Q: What does DFT (r2SCAN) give for InZn<sub>3</sub>Zr<sub>4</sub> (P4/mmm)?
A: The mean Bader basin volume (Zr) is 17.3 Å³, the mean Bader basin volume (Zn) is 19.7 Å³ and the mean Bader basin volume (In) is 25.6 Å³.

Q: What does DFT (r2SCAN) give for Al<sub>3</sub>Zn<sub>4</sub>Y<sub>2</sub> (Cmce)?
A: The mean Bader basin volume (Y) is 16.6 Å³, the mean Bader basin volume (Zn) is 21.4 Å³ and the mean Bader basin volume (Al) is 15.5 Å³.

Q: What does r2SCAN+rVV10 give for MoTeSe (P-3m1)?
A: The mean Bader basin volume (Mo) is 15.0 Å³, the mean Bader basin volume (Te) is 29.0 Å³ and the mean Bader basin volume (Se) is 25.3 Å³.

Q: What does r2SCAN+rVV10 give for ZnSrBaS<sub>3</sub> (Pnma)?
A: The mean Bader basin volume (Ba) is 26.3 Å³, the mean Bader basin volume (Sr) is 18.6 Å³, the mean Bader basin volume (Zn) is 13.0 Å³ and the mean Bader basin volume (S) is 30.3 Å³.

Q: What does r2SCAN+rVV10 give for AlGaCaSe<sub>4</sub> (P4/nbm)?
A: The mean Bader basin volume (Ca) is 14.9 Å³, the mean Bader basin volume (Ga) is 12.9 Å³, the mean Bader basin volume (Al) is 6.1 Å³ and the mean Bader basin volume (Se) is 34.5 Å³.

Q: What does DFT (r2SCAN) give for CoNiSi (Pnma)?
A: The mean Bader basin volume (Co) is 10.9 Å³, the mean Bader basin volume (Ni) is 10.5 Å³ and the mean Bader basin volume (Si) is 10.1 Å³.

Q: What does r2SCAN+rVV10 give for C<sub>16</sub>H<sub>36</sub>I<sub>8</sub>N<sub>4</sub>O<sub>4</sub>Pb<sub>3</sub> (P-1)?
A: The mean Bader basin volume (N) is 9.8 Å³, the mean Bader basin volume (H) is 6.4 Å³, the mean Bader basin volume (Pb) is 27.0 Å³, the mean Bader basin volume (C) is 8.1 Å³, the mean Bader basin volume (O) is 15.4 Å³ and the mean Bader basin volume (I) is 52.4 Å³.

Task: estimate the DFT (r2SCAN) result for PtRu<sub>2</sub>La<sub>4</sub> (Cc).
Answer: mean Bader basin volume (La) 23.5 Å³, mean Bader basin volume (Ru) 29.5 Å³ and mean Bader basin volume (Pt) 31.5 Å³

Task: estimate the DFT (r2SCAN) result for CrTlO<sub>4</sub> (Pnma).
Answer: mean Bader basin volume (Tl) 21.8 Å³, mean Bader basin volume (Cr) 7.2 Å³ and mean Bader basin volume (O) 15.8 Å³

Q: What does DFT (r2SCAN) give for EuSi<sub>6</sub> (Cmcm)?
A: The mean Bader basin volume (Eu) is 19.8 Å³ and the mean Bader basin volume (Si) is 18.7 Å³.

Task: estimate the DFT (r2SCAN) result for Ba2MgGa2 (Immm).
Answer: mean Bader basin volume (Ba) 33.5 Å³, mean Bader basin volume (Mg) 12.2 Å³ and mean Bader basin volume (Ga) 44.4 Å³

Task: estimate the r2SCAN+rVV10 result for Rb2NaLuBr6 (Fm-3m).
Answer: mean Bader basin volume (Rb) 32.2 Å³, mean Bader basin volume (Na) 8.6 Å³, mean Bader basin volume (Lu) 13.7 Å³ and mean Bader basin volume (Br) 41.5 Å³

Q: What does DFT (r2SCAN) give for Ga<sub>5</sub>Cu<sub>12</sub>Dy<sub>2</sub> (R-3m)?
A: The mean Bader basin volume (Dy) is 16.3 Å³, the mean Bader basin volume (Cu) is 13.8 Å³ and the mean Bader basin volume (Ga) is 14.2 Å³.

Q: What does r2SCAN+U give for Na2CuCO7S (P21/m)?
A: The mean Bader basin volume (Na) is 8.8 Å³, the mean Bader basin volume (Cu) is 9.9 Å³, the mean Bader basin volume (C) is 3.4 Å³, the mean Bader basin volume (S) is 3.5 Å³ and the mean Bader basin volume (O) is 16.2 Å³.

Task: estimate the r2SCAN+rVV10 result for C24H20O10S2 (P-1).
Answer: mean Bader basin volume (C) 10.2 Å³, mean Bader basin volume (H) 5.1 Å³, mean Bader basin volume (O) 16.8 Å³ and mean Bader basin volume (S) 5.0 Å³

Task: estimate the DFT (r2SCAN) result for PdRh<sub>3</sub>Fe<sub>2</sub> (P4/mmm).
Answer: mean Bader basin volume (Fe) 9.9 Å³, mean Bader basin volume (Rh) 15.9 Å³ and mean Bader basin volume (Pd) 16.0 Å³

Task: estimate the DFT (r2SCAN) result for Ga<sub>3</sub>MnSc<sub>4</sub> (R-3m).
Answer: mean Bader basin volume (Sc) 12.4 Å³, mean Bader basin volume (Mn) 22.3 Å³ and mean Bader basin volume (Ga) 26.4 Å³

Task: estimate the DFT (r2SCAN) result for Mg<sub>3</sub>LaP<sub>3</sub> (R-3).
Answer: mean Bader basin volume (La) 22.2 Å³, mean Bader basin volume (Mg) 6.7 Å³ and mean Bader basin volume (P) 41.5 Å³

Task: estimate the DFT (r2SCAN) result for ZnIr (P-6m2).
Answer: mean Bader basin volume (Ir) 17.0 Å³ and mean Bader basin volume (Zn) 10.6 Å³

Q: What does r2SCAN+rVV10 give for Cu<sub>2</sub>RbBrCl<sub>2</sub> (P2<sub>1</sub>/m)?
A: The mean Bader basin volume (Rb) is 27.4 Å³, the mean Bader basin volume (Cu) is 13.2 Å³, the mean Bader basin volume (Br) is 32.0 Å³ and the mean Bader basin volume (Cl) is 29.4 Å³.

Q: What does r2SCAN+rVV10 give for CuTl<sub>2</sub>GeCl<sub>5</sub> (Cmc2<sub>1</sub>)?
A: The mean Bader basin volume (Tl) is 28.9 Å³, the mean Bader basin volume (Cu) is 16.5 Å³, the mean Bader basin volume (Ge) is 17.7 Å³ and the mean Bader basin volume (Cl) is 27.9 Å³.

Task: estimate the r2SCAN+rVV10 result for SnHfCuS<sub>3</sub> (Pmma).
Answer: mean Bader basin volume (Cu) 12.1 Å³, mean Bader basin volume (Hf) 12.1 Å³, mean Bader basin volume (Sn) 29.2 Å³ and mean Bader basin volume (S) 24.5 Å³

Task: estimate the r2SCAN+rVV10 result for K2SiTe5 (I4/mcm).
Answer: mean Bader basin volume (K) 21.9 Å³, mean Bader basin volume (Si) 16.1 Å³ and mean Bader basin volume (Te) 41.6 Å³

Task: estimate the DFT (r2SCAN) result for PbZr<sub>3</sub>O (Cmcm).
Answer: mean Bader basin volume (Zr) 17.4 Å³, mean Bader basin volume (Pb) 30.1 Å³ and mean Bader basin volume (O) 11.1 Å³